Computed values

Crystal, Space group, Theory, Magnitude of the spin contribution to the plutonium magnetic moment in the presence of SOC [Bohr magnetons]
monoclinic Rb₃ScPu₂Te₆, C2/m, r2SCAN+rVV10, 4.79